At the r²SCAN level, trigonal Pt6Y2Ge (P-3m1) shows an Y 4d partial density of states at the Fermi level per eV per Y atom of 0.23, a Pt 5d partial density of states at the Fermi level per eV per Pt atom of 0.23, a Ge 4s partial density of states at the Fermi level per eV per Ge atom of 0.12 and a Ge 4p partial density of states at the Fermi level per eV per Ge atom of 0.21.
At the r²SCAN level, tetragonal BiPd5As (P4/mmm) shows a Pd 4d partial density of states at the Fermi level per eV per Pd atom of 0.48, a Bi 6s partial density of states at the Fermi level per eV per Bi atom of 0.11, a Bi 6p partial density of states at the Fermi level per eV per Bi atom of 0.82, an As 4s partial density of states at the Fermi level per eV per As atom of 0.14 and an As 4p partial density of states at the Fermi level per eV per As atom of 0.54.
According to r²SCAN, monoclinic Au4CuBa7 (Cm) has a Ba 5d partial density of states at the Fermi level per eV per Ba atom of 0.73, a Cu 3d partial density of states at the Fermi level per eV per Cu atom of 0.028 and an Au 5d partial density of states at the Fermi level per eV per Au atom of 0.023.
According to r²SCAN, trigonal Ga2PtPd3La2 (P3m1) has a La 5d partial density of states at the Fermi level per eV per La atom of 0.56, a La 4f partial density of states at the Fermi level per eV per La atom of 0.088, a Pd 4d partial density of states at the Fermi level per eV per Pd atom of 0.15, a Pt 5d partial density of states at the Fermi level per eV per Pt atom of 0.18, a Ga 4s partial density of states at the Fermi level per eV per Ga atom of 0.046 and a Ga 4p partial density of states at the Fermi level per eV per Ga atom of 0.61.